{"compound": "a free-standing (111) film of 8 cation layers cut from polar orthorhombic (Pca21) HfO2", "system": "polar axis c, in-plane lattice relaxed, with areas as cut, bare", "method": "r2SCAN+rVV10", "remark": "the same calculation in HSE06 missed its lab check; the k-mesh can miss a band edge", "ionization energy from the bulk VBM at the positive polar surface [eV]": 5.47, "bulk-referenced ionization potential of the negatively polarized surface [eV]": 9.30}
{"compound": "substrate-free Hf0.5Zr0.5O2 film with a thickness of 8 cation layers, cut parallel to the (101) plane of the polar Pca21 crystal", "system": "polar c axis, alternating Hf and Zr planes, 1×2 supercell, 1 OH⁻ adsorbed on the positive surface and 1 H⁺ on the negative surface per 74 Å² cell", "method": "one-shot HSE06 on r2SCAN+rVV10 orbitals and geometries", "remark": "this method missed its lab check; sensitive to the arrangement of H; the k-mesh can miss a band edge", "ionization energy from the bulk VBM at the positive polar surface [eV]": 6.93, "bulk-referenced ionization potential of the negatively polarized surface [eV]": 7.62}
{"compound": "substrate-free ZrO2 film with a thickness of 2 cation layers, cut parallel to the (010) plane of the polar Pca21 crystal", "system": "polar c axis, 2 O replaced with F (2 F per O) on each face of a 27 Å² surface cell", "method": "one-shot HSE06 on r2SCAN+rVV10 orbitals and geometries", "remark": "not checked against measurements; the film left that phase as it relaxed, and what it became depends on the search; the k-mesh can miss a band edge", "mean ionization potential (IP) of the top and bottom surfaces [eV]": 8.72, "depth of the conduction band minimum below the vacuum level, averaged over both faces [eV]": 2.75, "calculated energy band gap (counting any surface states) [eV]": 5.97}